Computed values

We ran LAK on r2SCAN geometries on an O atom (bonded to 1 In and 2 Ga at 1.83 to 2.12 Å) in a-InGaZnO (In:Ga:Zn = 4:1:1) (quenched, defect-free, sample ID 5) (remark: such values missed their lab check; a learned potential made the glass) and found that its C_Q(¹⁷O) is 3.60 MHz.
We ran B3LYP-D4/C-PCM on Si-F hydrolysis of Si(SiH3)3-F by H2O (halogen-etched Si cluster model, aqueous) (pure water, 4 explicit water molecules added, via the associative pathway) (remark: this method missed its lab check) and found that its Gibbs energy change at 25 °C on going from the structure at the foot of the ωB97M-V barrier to the one at its top is 83.4 kJ/mol.